DFT results

compound	space group	case	functional	remark	result
PtPdGeSi(110) surface	Pmc2₁	9.3 Å thick	r²SCAN	doubtful: it includes the strain energy of another functional's geometry	surface formation energy 1.05 J m-2
TiFeB2	Pmn21	(100) surface, 6.0 Å film	r²SCAN	not the ground state; doubtful	work function φ 4.27 eV
cobalt ruthenium silicide (Co₃RuSi₈)	Pm3̄m	-	GFN1-xTB (tight binding)	-	volume per atom 14.4 Å3/atom
WRuO4	P-421m	neutral O vacancy (next to 2 Ru and 1 W), 24-atom cell	vdW-DF2	-	average DOS within approximately ±0.4 eV of the Fermi level 0.288 states/eV per atom